Calculations on Ni3Pb4 (C2/m) (using the Ni3Sn4 cell parameters) with DFT-r2SCAN yield a density of states within about 0.2 eV of the Fermi level of 0.451 states/eV per atom.

With DFT-r2SCAN, we obtain for Pd2RuSi4 (R-3m) (using the RuNi2Si4 cell parameters) a density of states within about 0.2 eV of the Fermi level of 0.321 states/eV per atom.

Calculations on CoCuPtTi (Pmmm) (under 6 GPa pressure) with r²SCAN+SOC yield a density of states within about 0.2 eV of the Fermi level of 0.237 states/eV per atom and a mean Fermi velocity of 3.548 10⁵ m/s.

Calculations on RuCo2Ni (Cm) (+1.5% shear strain between [100] and [010]) with DFT-PBEsol yield a density of states within about 0.2 eV of the Fermi level of 1.466 states/eV per atom, a mean Fermi velocity of 2.411 10⁵ m/s, a spin polarisation near the Fermi level of -7.32 %, a largest spin moment on one atom of 1.276 μB, an energy relative to the unstrained cell of 0.815 meV/atom and a shear stress of 1.575 GPa.

With DFT (LDA), we obtain for PbTe (I4/mmm) a density of states within about 0.2 eV of the Fermi level of 0.170 states/eV per atom and a mean Fermi velocity of 6.699 10⁵ m/s.

With DFT-PBEsol, we obtain for Sc4IrCoAu2 (R-3m) a density of states within about 0.2 eV of the Fermi level of 0.644 states/eV per atom, a spin polarisation near the Fermi level of -2.30 % and a largest spin moment on one atom of 0.763 μB.

With r²SCAN+SOC, we obtain for V2CrB6 (P6/mmm) a density of states within about 0.2 eV of the Fermi level of 0.391 states/eV per atom, a largest spin moment on one atom of 1.869 μB and a largest orbital moment on one atom, in size of 0.012 μB.

With rev-vdW-DF2, we obtain for SbAlPAs (R3m) a density of states within about 0.2 eV of the Fermi level of 0.387 states/eV per atom and a mean Fermi velocity of 8.559 10⁵ m/s.

With DFT (LDA), we obtain for InMg4Ni3 (P4/mmm) a density of states within about 0.2 eV of the Fermi level of 0.456 states/eV per atom.

With DFT-r2SCAN, we obtain for C3Ge2Si4Sn (Imm2) a density of states within about 0.2 eV of the Fermi level of 0.144 states/eV per atom.

Calculations on CuPdN2 (I-42d) with AM05 yield a density of states within about 0.2 eV of the Fermi level of 0.683 states/eV per atom.

Calculations on NiP2Si (P-4m2) (-1% equibiaxial strain in (001)) with DFT-HSE06 yield a density of states within about 0.2 eV of the Fermi level of 0.221 states/eV per atom and a mean Fermi velocity of 7.765 10⁵ m/s.

With rSCAN, we obtain for CoMo2Ru4W (C2/m) a density of states within about 0.2 eV of the Fermi level of 0.829 states/eV per atom.

Calculations on As2BiLa4Te (P2/m) with TM yield a density of states within about 0.2 eV of the Fermi level of 0.328 states/eV per atom.

With PBEsol+SOC, we obtain for Cu3Au-type Ni3Sn ((001) biaxial strain, ε_∥ = +1%, ε_⊥ = 0) (remark: doubtful: the average over energy may be far from the value at the Fermi level itself, and can even change the other way) a density of states within about 0.2 eV of the Fermi level of 0.721 states/eV per atom.

With PBEsol+SOC, we obtain for C4Mo2SiZr (P3m1) a density of states within about 0.2 eV of the Fermi level of 0.347 states/eV per atom.

Calculations on AgCLa (P4/nmm) (using the LaAgO cell parameters) with DFT-HSE06 yield a density of states within about 0.2 eV of the Fermi level of 0.306 states/eV per atom.

Calculations on InGa4P2N2Sb (Cm) (at 5 GPa) with BLYP yield a density of states within about 0.2 eV of the Fermi level of 0.109 states/eV per atom.

Calculations on ordered Zr0.5Ti0.5Ir3 (Fm-3m) (+0.8% strain applied along the [001] axis) with revTPSS yield a density of states within about 0.2 eV of the Fermi level of 0.730 states/eV per atom.

With DFT (LDA), we obtain for AsCa2Pd3 (R-3m) a density of states within about 0.2 eV of the Fermi level of 0.434 states/eV per atom.

With r²SCAN+rVV10, we obtain for Al2NbRhRu2 (P4mm) a density of states within about 0.2 eV of the Fermi level of 0.450 states/eV per atom.

Calculations on OSc2Zn (R-3m) with BLYP yield a density of states within about 0.2 eV of the Fermi level of 0.658 states/eV per atom and a mean Fermi velocity of 3.156 10⁵ m/s.

Calculations on Co4MoPt (F-43m) with DFT-r2SCAN (remark: doubtful) yield a density of states within about 0.2 eV of the Fermi level of 1.176 states/eV per atom, a spin polarisation near the Fermi level of -51.66 % and a largest spin moment on one atom of 1.886 μB.

With DFT-r2SCAN, we obtain for Rh5Cu2 (Immm) (+2.4% uniaxial strain along [001], other dimensions held) (remark: doubtful: the average over energy may be far from the value at the Fermi level itself, and can even change the other way) a density of states within about 0.2 eV of the Fermi level of 1.285 states/eV per atom.